DFT (r2SCAN) run on TbAl4(011) surface [Imma], Tb-terminated, with Al beneath finished: WF = 2.72 eV
r2SCAN with HSE06 band edges run on Zr3TiO8 [I-42m], H_i center, at the chemical potential limit most favorable to the defect finished: formation energy at the VBM for charge state +1 = -1.76 eV, formation energy at the VBM for charge state -1 = 6.24 eV
hybrid DFT (HSE06) run on CaF2 [Fm-3m], O on F's site next to interstitial F (remark: O_F–F_i(-2) is lower with its parts further apart; shallow levels aren't counted) finished: lowest stable charge state = -2 e
r2SCAN+rVV10 run on AgAuI2Cl2 [C2/c] finished: energy of exfoliation = 16.1 meV/Å^2, E_exf = 79 meV/atom, monolayer ionization potential = 6.30 eV
DFT (r2SCAN) run on molybdenite (MoS2) [P6_3/mmc], nearest-neighbor Ti_Mo–P_S pair (remark: P_S–Ti_Mo(-3) may not be converged) finished: E(-2/-3) - E_VBM = 0.97 eV
r2SCAN+rVV10 run on Ba3Pt2 [R-3m] finished: distance between the nearest barium and platinum atoms = 3.06 Å
r2SCAN+rVV10 run on Ag2CdSiTe2Se2 [C2], self-localized hole (remark: no self-trapped carrier was found) finished: stabilisation energy of the self-trapped state = 0.00 eV
DFT (r2SCAN) run on BaIrP(100) surface [P2_13], Ir-terminated, with Ba beneath finished: azimuthally averaged tensile surface stress = 0.5 N/m